Computed values

Calculations on V_O defect in the interface region of a-HfO2 on a-In3GaZn2O8 (1.2 Å into the amorphous HfO2 from interface 2, at a site bonded to 3 Hf) with HSE (remark: one site in one model; shallow levels aren't counted; the defect moves or rebonds away from this site; a lower structure may be missing) yield a stable charge across the gap of amorphous In3GaZn2O8 of 2 e.
With HSE, we obtain for Al on In's site near the interface of amorphous Al2O3 on amorphous In3GaZn2O8 (6.6 Å into the amorphous In3GaZn2O8 from interface 1) (remark: one site in one model; shallow levels aren't counted) a stable charge across the gap of amorphous In3GaZn2O8 of 0.00 e.